DFT results

Compound; Symmetry; Method; Result
MnMgGe₂O₆; C2/c; PBE+U; magnetization M 0.0 μ_B/atom
ordered Mg₀.₂₅Zn₀.₇₅O; Pm; DFT (PBE); "theoretical density 4.783 g/cm3; average nearest-neighbor distance 1.995 angstrom"